Computed values

| Compound | Space group | Case | Method | Remark | Result |
|---|---|---|---|---|---|
| NaPdIn2 (100) surface | Fm-3m | - | r2SCAN | - | work function 3.1 eV |
| CsLa3Te4 | R-3m | - | r2SCAN+rVV10 | - | energy of formation -1.8 eV/atom |
| ordered Mg0.5Hg0.5In2Se4 | Pm | - | r2SCAN+rVV10 | - | shear modulus 16 GPa; Young's modulus 42 GPa |
| YNi4Zn | P-6m2 | - | r2SCAN | the magnetic order is undecided | largest atomic moment 0.08 μB; magnetisation 0.03 T; size of the spin polarisation at Fermi level 23 %; lead of parallel spins over the best other order 0.0 meV per magnetic atom |
| Zr2TaC3 | Immm | slab: large | r2SCAN | - | adsorption energy of H by r2SCAN -0.21 eV; adsorption energy of S by r2SCAN -1.48 eV; adsorption energy of H less that of S by r2SCAN 1.27 eV |
| K2CdO2 | Pbcn | - | r2SCAN | - | computed least direct gap 1.87 eV |
| Ti2Mo2N5 | C2/m | spin-restricted | r2SCAN | - | density 6.44 g/cm³; cohesive energy 6.07 eV/atom; states at Fermi level 0.25 per eV per atom |
| Ta4Ag3Al4C2 (0001) surface | P-3m1 | - | r2SCAN | - | adsorption energy of whole H2O in r2SCAN -0.29 eV |
| Sn2GeF6 (100) surface | P-1 | - | r2SCAN | - | semilocal electron affinity 2.38 eV; semilocal ionisation energy 6.12 eV |
| MgPt4Sn | I4/mmm | - | PBEsol | - | volume 18 Å³/atom |
| MgAl2O4 spinel | Fd-3m | neutral V_O, O-rich regime | HSE06 | - | defect formation energy 6.9 eV |
| RbBiO3 | Fd-3m | - | r2SCAN | - | volume 17 Å³/atom |
| GaV3O8 (001) surface | Cm | - | r2SCAN+U+rVV10 | - | surface energy 0.7 J/m2 |
| MoSi14PN32 | P1 | - | r2SCAN | - | shear modulus 333 GPa; Young's modulus 752 GPa |
| SrLaAlTiO6 (100) surface | P4bm | - | r2SCAN | - | surface energy 1.4 J/m2 |
| Sr2TaMoO6 | I4/m | - | r2SCAN+U | - | volume 13 Å³/atom |